Formula & Space group & Case & Theory & Remark & Result \\
\hline
non-crystalline In-Zn oxide of metal composition In:Zn = 1:5 & - & O atom (neighbours Zn at 1.94 Å (which has 5 O), Zn at 1.98 Å (5 O), Zn at 2.01 Å (4 O), In at 2.26 Å (6 O)), defect-free, quenched sample 2, 1 eV broadening, energy scale calibrated to ZnO's measured peak & r2SCAN with a full core hole & not checked against measurements; a learned potential made the glass & X-ray absorption cross-section σ at O K-edge peak 1 of 2 0.89 Mb; O K-edge XAS intensity at the top of peak 2 of 2 (as a cross section) 0.93 Mb \\
non-crystalline Ga-Zn oxide of metal composition Ga:Zn = 2:1 & - & O atom (bonded to 3 Ga; 3.03 Å from the defect) at an O vacancy with one H 3.5 Å away (charge -1; as H on metal; the missing O was bonded to 2 Ga and 1 Zn; the metals nearest to the vacant site are Ga at 1.3 Å, Ga at 1.8 Å, Zn at 2.1 Å, Ga at 3.2 Å and Ga at 3.5 Å) & LAK on r2SCAN geometries & such values missed their lab check; a learned potential made the glass; metals trap two of the electrons & NQCC C_Q for ¹⁷O 4.08 MHz \\
monoclinic zirconia & P2$_1$/c & Ru on the Zr site (RuZr), charge -1, spin 1/2, about C1 symmetry, nucleus: O with 3 Zr at 2.14 to 2.26 Å and 1 Ru at 2.16 Å, 2.16 Å from the atom with the most spin & HSE06 & - & ¹⁷O HFC principal value A$_{ii}$ (lowest in magnitude) -4.85 MHz; principal component of A(¹⁷O) with the second-largest magnitude -6.09 MHz; ¹⁷O principal hyperfine coupling constant (largest in magnitude) -17.4 MHz; core contribution to the ¹⁷O Fermi contact term 1.90 MHz \\
amorphous In-Ga oxide (In:Ga = 1:2) & - & Ga atom (bonded to 4 O; to 5 O without the defect; 2.30 Å from the defect) at an O vacancy with one H 4.3 Å away (charge +1; as H on metal; the missing O was bonded to 1 In and 2 Ga; the metals nearest to the vacant site are Ga at 1.9 Å, In at 2.0 Å, Ga at 2.3 Å, In at 2.9 Å and Ga at 3.5 Å) & r2SCAN & not checked against measurements; a learned potential made the glass; without the cell's charged background, about 0.2 eV higher per unit of positive charge; with the core hole its sign may differ & initial-state contribution to the Ga 1s binding energy shift from the average over Ga atoms in the defect-free film 0.51 eV; defect-induced initial-state shift in the Ga 1s binding energy of the same atom 0.84 eV \\